| Compound | Symmetry | Case | Functional | Remark | Result |
|---|---|---|---|---|---|
| gallium nitride (GaN) | - | beryllium-for-gallium substitution adjacent to a manganese-for-gallium substitution, lowest-energy configuration for each charge state | HSE06 | its two charges lie on unlike sites or axes; not checked against measurements | Fermi level above E$_V$ at which the stable charge state changes between 0 and -1, for a hydrostatic volume change of -1.5% 1.388 eV; Fermi level above E$_V$ at which the stable charge state changes between 0 and -1, for a hydrostatic volume change of +1.5% 1.312 eV; ε(0/-1) − E$_{VBM}$ at +2% biaxial (001) strain 1.115 eV; (0/-1) charge transition level above the VBM at -1% strain under uniaxial stress along [100], most favorable defect orientation 1.351 eV; (0/-1) charge transition level above the VBM at +1% strain under uniaxial stress along [100], most favorable defect orientation 1.335 eV |
| monoclinic HfO2 | P21/c | C on O's site next to Ca on Hf's site, in its lowest form at each charge | HSE06 | the supercell may bias an open shell's anisotropy; not checked against measurements | Fermi level above E$_V$ at which the stable charge state changes between 0 and -1, for a hydrostatic volume change of -1.5% 3.471 eV; Fermi level above E$_V$ at which the stable charge state changes between 0 and -1, for a hydrostatic volume change of +1.5% 3.446 eV; ε(0/-1) − E$_{VBM}$ at -2% biaxial (001) strain 3.746 eV; ε(0/-1) − E$_{VBM}$ at +2% biaxial (001) strain 3.267 eV; thermodynamic transition level ε(0/-1) relative to the valence band maximum, uniaxial stress along [100] giving -1% strain 3.485 eV; thermodynamic transition level ε(0/-1) relative to the valence band maximum, uniaxial stress along [100] giving +1% strain 3.426 eV |
| C-type yttrium oxide | - | zirconium-for-yttrium substitution adjacent to an oxygen vacancy, lowest-energy configuration for each charge state | HSE06 | the spin is unsure; the supercell may bias an open shell's anisotropy; a doubtful electronic state; not checked against measurements | Fermi level above E$_V$ at which the stable charge state changes between 0 and -1, for a hydrostatic volume change of -1.5% 5.356 eV; Fermi level above E$_V$ at which the stable charge state changes between 0 and -1, for a hydrostatic volume change of +1.5% 5.256 eV; defect level (0/-1) above E$_v$ with -2% biaxial strain in the (001) plane, in the energetically preferred orientation 5.340 eV; defect level (0/-1) above E$_v$ with +2% biaxial strain in the (001) plane, in the energetically preferred orientation 5.178 eV; (0/-1) charge transition level above the VBM at -1% strain under uniaxial stress along [110], most favorable defect orientation 5.304 eV; (0/-1) charge transition level above the VBM at +1% strain under uniaxial stress along [110], most favorable defect orientation 5.275 eV |
| silicon (Si) | - | substitutional antimony adjacent to substitutional tellurium, lowest-energy configuration for each charge state | HSE06 | - | Fermi level above E$_V$ at which the stable charge state changes between +1 and 0, for a hydrostatic volume change of -1.5% 1.027 eV; Fermi level above E$_V$ at which the stable charge state changes between +1 and 0, for a hydrostatic volume change of +1.5% 1.062 eV; defect level (+1/0) above E$_v$ with -2% biaxial strain in the (001) plane, in the energetically preferred orientation 0.875 eV; (+1/0) charge transition level above the VBM at -1% strain under uniaxial stress along [110], most favorable defect orientation 0.962 eV; (+1/0) charge transition level above the VBM at +1% strain under uniaxial stress along [110], most favorable defect orientation 1.013 eV |